Simulation summary

With r2SCAN, by a search for non-collinear orders, we obtain for h-terbium manganite (remark: 4f moments left out) a M_tot (noncollinear) of 0.00 μB per formula unit.

With r2SCAN, by a search for non-collinear orders, we obtain for Mn2DySiC (space group Cmcm, orthorhombic) (remark: 4f moments left out) a M_tot (noncollinear) of 0.00 μB per formula unit.

With r2SCAN+U+rVV10, by a search for non-collinear orders, we obtain for delafossite cuprous ferrite (space group R-3m, rhombohedral) a M_tot (noncollinear) of 0.00 μB per formula unit.

Calculations on Ni3O8 (space group R-3, rhombohedral) with r2SCAN, by a search for non-collinear orders yield a M_tot (noncollinear) of 0.00 μB per formula unit.